Crystal	Case	Theory	Remark	lg of the substrate-to-substrate uptake rate ratio, Mo(110) divided by SiO<sub>2</sub>, T = 250 °C	lg of the substrate-to-substrate uptake rate ratio, Mo(110) divided by SiO<sub>2</sub>, T = 400 °C
bare Mo(110) versus amorphous SiO2 with 4.1 OH per nm²	initial uptake of MoOCl4 after the inhibitor ethanol (100 Pa; a layer with a one-molecule gap in each cell wherever it stays), precursor at 10 Pa	transition-state theory on rev-vdW-DF2//r2SCAN+rVV10 (no better than guessing on published processes)	this method missed its lab check on sticking probabilities; first steps on ideal surfaces, not a film's selectivity; one patch of a glass that a learned potential made; the slab has a lower form; this approach missed its lab check on selectivity; uptake on Mo(110) is rough	2.3	2.9